First-principles data

According to DFT-r2SCAN, an O atom (bonded to 2 In and 2 Zn; 3.31 Å from the defect) at interstitial H (charge -1; as H on metal; nearest metals Ga at 1.6 Å, In at 2.1 Å, Zn at 2.6 Å, Zn at 3.2 Å and Zn at 3.3 Å) in a-InGaZnO$_{4}$ cooled at a rate of 3 × 10¹² K/s (remark: not checked against measurements; a learned potential made the glass; usually not the lowest form at this charge; includes a lasting rearrangement of the glass; without the cell's charged background, about 0.2 eV higher per unit of positive charge; with the core hole its sign may differ) has an initial-state O 1s binding-energy shift (relative to its element's mean in the defect-free film) of 0.12 eV and an initial-state O 1s binding-energy shift (relative to the same atom without the defect) of 0.20 eV.